Simulation summary

Q: What does LC-ωPBE-D3(BJ)/SMD//B3LYP-D4 give for the reaction of Si(OH)3(CH2Si(OH)3) with H2O in water to yield Si(OH)3(CH3) and Si(OH)4 (1 M in pure H2O, no dissociation, no explicit solvent waters) (remark: checked against only a few measurements)?
A: The ΔG_rxn at 25 °C is -86.7 kJ mol⁻¹.

Task: estimate the HISS result for substitutional F on the O site in amorphous In-Ga-O (In:Ga = 3:1) (at the oxygen site bound to gallium at 1.84 and 1.88 Å and to indium at 2.18 Å before defect formation) (remark: a learned potential made the glass; not checked against measurements; one site in one model; in a larger cell the conduction band may take its electrons).
Answer: E_CBM - E(+/-) -0.68 eV

Q: What does r²SCAN+rVV10 give for Er-doped tetragonal (P42/nmc) HfO2 with Er on 6.25% of cation sites and compensating vacancies on 1.56% of O sites (+2% biaxial strain relative to the polar phase's (111) plane, lowest-energy orientation for this phase, one Hf30Er2O63 SQS cell) (remark: the tetragonal cell is distorted, and is tetragonal only on average)?
A: The effective coordination of Er atoms is 7.5, the average bond length of Er is 2.317 angstrom, the effective coordination of Hf atoms is 6.5, the average bond length of Hf is 2.132 angstrom, the effective coordination of O atoms is 3.4 and the average bond length of O is 2.142 angstrom.

Task: estimate the LAK on r²SCAN geometries result for an O atom (bonded to 2 In and 2 Zn; 3.52 Å from the defect) at an O vacancy holding one H (charge -1; as H on metal; the missing O was bonded to 3 In; nearest metals In at 1.5 Å, In at 2.2 Å, Ga at 2.5 Å, In at 2.7 Å and In at 3.5 Å) in amorphous oxide with a metal composition of In:Ga:Zn = 3:1:2 (remark: such values missed their lab check; a learned potential made the glass; it may ionize in a larger cell; metals trap two of the electrons, and in HSE06 such forms are almost never as stable as charge +1; includes a lasting rearrangement of the glass).
Answer: C_Q(¹⁷O) 2.24 MHz

Task: estimate the PBEsol (partly with r²SCAN force constants) + T-matrix and Boltzmann transport result for a Fe dopant on a C site in 3C-silicon carbide (F-43m, #216) (Q = +2 e, N_unpaired = 2, Fe shifted off the lattice site (quasi-interstitial with adjacent vacancy), free-carrier scattering omitted, N_defect = 1 x 10^20 cm^-3) (remark: the same calculation in r2SCAN missed its lab check on dopants that give free carriers; the defect's scattering is probably a little low; leaves out scattering by the defect's spin or reorientation; may not be converged in the phonon mesh; from a small supercell, whose images affect the defect strongly; rough, as it relaxed to another structure than r2SCAN's; that move may be an artifact of one k-point; rough, as its distortion may be an artifact of one k-point; sensitive to a small gap between the defect's levels).
Answer: lattice thermal conductivity (LTC) at T = 200 K 199 W/mK, lattice thermal conductivity (LTC) at T = 400 K 120 W/mK and lattice thermal conductivity (LTC) at T = 600 K 90.1 W/mK

Task: estimate the DD-r²SCAN + one-dimensional multiphonon theory with HSE06 coupling result for a S dopant on an O site in bixbyite indium oxide (Ia-3, #206) (spin state with total moment 0 μB for defect charge +2 and 1 μB for defect charge +1) (remark: a lower electronic state was found; one charge is never the lowest (negative U); from an extrapolated curve; other routes probably dominate; such values missed their lab check badly, and real capture can be far faster).
Answer: electron-capture cross section of the +2 charge state at 300 K, direct multiphonon process 9.3e-18 cm²

Q: What does r²SCAN-D4//PBE0-D3(BJ) give for the gas-phase reaction SnMe3(iPr) → SnHMe3 + propene (remark: not checked against measurements)?
A: The enthalpy of reaction at 298 K is 93.2 kJ mol⁻¹.

Q: What does RPBE//rev-vdW-DF2 give for the reaction CH* → C* + H* on Si-terminated hexagonal MoSi2(10-11) (remark: not checked against measurements)?
A: The reaction energy relative to isolated adsorbed species, without coadsorbate interactions is 0.26 eV.

Task: estimate the CCSD(T)//ωB97X-D3(BJ) result for the reaction LaBr3(g) + e⁻ → LaBr2⁺(g) + Br(g) + 2e⁻ (remark: not checked against measurements).
Answer: thermochemical onset at 0 K 10.61 eV

Q: What does r²SCAN-D4//ωB97X-D3(BJ) give for the gas-phase dissociation GeF(NH2) → Ge(NH2) + F (remark: not checked against measurements)?
A: The bond dissociation energy at 0 K is 5.49 eV.

Q: What does r²SCAN+rVV10//rev-vdW-DF2 give for the reaction SiHCl* → SiCl* + H* on Si-terminated NbSi2(10-12) (remark: not checked against measurements)?
A: The reaction energy relative to isolated adsorbed species, without coadsorbate interactions is -0.50 eV.

Task: estimate the RPBE//rev-vdW-DF2 result for the step from cyclo[CH(O)CHCHCHCHCH]* and O* (initial state) to cyclo[CCHCH(O)CHCHCH]* and OH* (final state) on the Mo(321) facet (remark: not checked against measurements).
Answer: reaction energy relative to isolated adsorbed species, without coadsorbate interactions 0.83 eV

Q: What does HSE06 on r²SCAN+rVV10 geometries give for polar orthorhombic (Pca21) HfO2 with Be on 9.38% of the cation sites and compensating vacancies on 4.69% of the O sites (stress-free, one Hf29Be3O61 SQS, most favourable unconstrained ferroelectric reversal path identified in a cell of 32 f.u.) (remark: the polar phase is strongly distorted; a more distorted form of the stress-free polar phase is lower)?
A: The computed energy band gap (at the transition state) is 5.18 eV.

Q: What does HSE06 give for wz-GaN:Ca,Ta with 33.3% Ca and 16.7% Ta as percentages of all cation sites (unstressed single-domain crystal, disorder represented by a single Ga24Ca16Ta8N48 quasirandom cell) (remark: not checked against measurements)?
A: The stiffness coefficient C11 is 158 GPa, the stiffness coefficient C12 is 76 GPa, the stiffness coefficient C13 is 66 GPa, the stiffness coefficient C33 is 84 GPa and the stiffness coefficient C44 is 43 GPa.

Q: What does r²SCAN+rVV10 give for the reaction BuSH → SBu* + H* (by S-H scission; BuSH = butanethiol) on hydroxylated h-La2O3(0001) with 10.0 OH nm⁻² (simulation cell cross-section 1.20 nm²) (remark: not checked against measurements; the slab has a lower form; the surface has many forms, and lower ones may exist)?
A: The energy change of reaction from isolated reactants to adsorbed products is -1.28 eV.

Task: estimate the rev-vdW-DF2//r²SCAN+rVV10 result for AlEt3 adsorbed on fluorinated monoclinic ZrO2(-111), with 18.0 F per nm² (coverage 0.75 per nm², intact) (remark: not checked against measurements; partly dissociated, with a bond stretched by over 18%; counts from the monomer, though the vapour can be largely dimers; the surface is metastable, as it has a lower form; a bond of the surface opens).
Answer: adsorbate binding energy E_b (more negative = stronger binding) -0.94 eV

Task: estimate the RPBE result for a single Mo adatom on W(110) with Pt in a quarter of its top layer (remark: not checked against measurements; the added element's arrangement is assumed).
Answer: lowest hopping diffusion barrier 1.178 eV and energy barrier for the exchange mechanism with a surface atom 0.939 eV

Q: What does HSE06 (relaxed in HSE06) give for a single Cl-for-O substitution in an amorphous oxide with cation composition In:Ga:Zn = 2:1:2 (E_F at the CBM, chemical potentials referenced to ½Cl2 and ½O2) (remark: a learned potential made the glass; not checked against measurements; some of its traps are shallow in r2SCAN, and may ionise in a larger cell)?
A: The root-mean-square deviation of the formation energy from its site average, charge -1 is 1.49 eV.

Task: estimate the optB86b-vdW result for a 5-layer stack of MoS2 in AbA BcB CbC AcA CbC stacking (sites lettered from the bottom, anions in capitals) (remark: not checked against measurements).
Answer: lattice const. (fixed to the 1L value) 3.161 angstrom, binding energy per pair of adjacent layers 25.26 meV Å⁻², electrostatic potential jump from the vacuum below to the vacuum above -59.1 mV and OOP 2D polarization (positive when pointing up) -0.523 pC/m

Q: What does PBEsol on HSE06 geometries give for a Ni dopant on a Ga site in wurtzite gallium nitride (P63mc, #186) (charge 0, spin 3/2, about C3v symmetry, nucleus: Ni with 4 N at 1.94 to 1.95 Å, part of the defect and with the most spin) (remark: not checked against measurements)?
A: The ⁶¹Ni quadrupole coupling constant is -0.22 MHz.

Q: What does PBEsol ΔSCF on r²SCAN+rVV10 geometries give for an N atom (in a molecule with no bond to the surface; bonded to 2 C and Sn) of intact adsorbed Sn(NMe2)4 on (101)-oriented α-cristobalite SiO2 with a single-silanol surface concentration of 4.9 × 10¹⁴ cm⁻² (areal coverage of 0.61 per square nanometer) (remark: its lab check passed, but had no case like this)?
A: The N 1s BE (vs. E_vac of the adsorbate-free surface, one-point calibration to experiment) is 404.40 eV.

Q: What does r²SCAN-D4//ωB97X-D3(BJ) give for the gas-phase dissociation InMe(OH) → InMe + OH (remark: not checked against measurements)?
A: The bond dissociation energy at 0 K is 2.59 eV.

Q: What does r²SCAN on r²SCAN+rVV10 geometries give for a C atom (bonded to 2 C and N, and to Ir of the surface) of intact adsorbed aniline on Ir(111)-(2×2)-O (θ = 1/4, fcc sites) (areal coverage of 0.98 per square nanometer) (remark: a bond of the surface opens)?
A: The atoms-in-molecules (AIM) charge on C in the ground state is 0.20 e, the final-state Bader charge of C, including the core-hole charge is -0.81 e and the adsorbate Bader electron gain in the core-hole state (overstates charge transfer) is 0.90.

Task: estimate the ωB97M-V/C-PCM//B3LYP-D4 with no outer waters result for the aqueous equilibrium [Fe(NH3)(H2O)5]³⁺ + NH3 ⇌ [Fe(NH3)2(H2O)4]³⁺ + H2O (remark: the same calculation in ωB97M-V/SMD missed its lab check).
Answer: log10 of the association constant at 25 °C 6.7

Q: What does r2SCAN give for Cl occupying an Al site at the coincidence-site-lattice Σ7 (321)[-111] symmetric tilt boundary in CsCl-type NiAl (0.92 nm² per solute atom) (remark: not checked against measurements)?
A: The change in Griffith work of interfacial separation per solute atom (Rice-Wang, negative if embrittling), solute kept at the site where cleavage finds it is -2.78 eV, the change in work of separation per area, solute retained at the site exposed by cleavage is -0.48 J/m2 and the E_seg^FS (substitutional in bulk NiAl → as-cleaved surface site, negative = bound) is -4.46 eV.

Task: estimate the CCSD(T)//ωB97X-D3(BJ) result for the gas-phase dissociation MoMe(CO) → Mo(CO) + CH3 (remark: not checked against measurements).
Answer: bond dissociation energy at 0 K 2.65 eV

Q: What does r2SCAN give for O vacancy in low-density a-InGaZnO4 (density 5.53 g/cm³) (avg. over O sites with 2 O–In, 1 O–Ga and 1 O–Zn bonds) (remark: a learned potential made the glass; not checked against measurements)?
A: The relative site energy versus the average O site (q = +2) is 0.08 eV.

Task: estimate the r²SCAN+rVV10 result for one CH4 molecule in phosphosilicate glass with one P to eight Si (modelled as Si32P4O74) (at one cell's bottleneck, in a ring of 7 Si, 2 P and 9 O atoms, centred 1.8 Å from the nearest atom of the undisturbed glass, closest contact H to O 2.02 Å, at the transition state) (remark: the glass is a bond-switching model).
Answer: 7th largest harmonic wavenumber of the guest species with the host immobilized 1370 cm^-1, 8th largest harmonic wavenumber of the guest species with the host immobilized 1370 cm^-1, 9th largest harmonic wavenumber of the guest species with the host immobilized 1330 cm^-1, 10th largest harmonic wavenumber of the guest species with the host immobilized 550 cm^-1, 11th largest harmonic wavenumber of the guest species with the host immobilized 440 cm^-1 and 12th largest harmonic wavenumber of the guest species with the host immobilized 400 cm^-1

Q: What does LAK ΔSCF on r²SCAN geometries give for a Zn atom (neighbours O at 1.93, 2.02, 2.10, 2.10 and 2.21 Å; nearest metal Zn at 2.67 Å) in amorphous oxide with a metal composition of In:Ga:Zn = 2:2:1 (melt-quench model no. 4, without defects) (remark: not checked against measurements; a learned potential made the glass)?
A: The Zn 2p binding energy relative to the average for zinc in the defect-free film is -0.06 eV.

Task: estimate the r²SCAN-D4//ωB97X-D3(BJ) result for the gas-phase dissociative ionization e⁻ + Mg(NHMe)2 → Mg(NHMe) + NHMe⁺ (rearranged) + 2 e⁻ (remark: not checked against measurements).
Answer: thermochemical onset at 0 K 9.06 eV

Task: estimate the DD-PBE0 on HSE06 geometries result for the Au interstitial in baddeleyite-type hafnium oxide (charge +2, spin 1/2, about Ci symmetry, nucleus: O with 3 Hf at 2.02 to 2.12 Å, 4.69 Å from the atom with the most spin, mean of 2 alike) (remark: this charge is never the stable one).
Answer: a_iso(¹⁷O) -1.61 MHz, ¹⁷O anisotropic hfi parameter (A∥ − a)/2 -0.90 MHz, quadrupolar coupling constant χ of oxygen-17 -0.82 MHz and N↑ − N↓ in the atom's Voronoi cell 0.005 electrons

Q: What does r2SCAN give for a Zn atom (bonded to 3 O at 1.87 to 1.95 Å) in amorphous oxide with a metal composition of In:Ga:Zn = 4:2:3 (melt-quench model no. 3, without defects) (remark: such values missed their lab check; a learned potential made the glass)?
A: The ⁶⁷Zn quadrupolar coupling constant C_Q is 53.1 MHz and the quadrupole asymmetry parameter η is 0.35.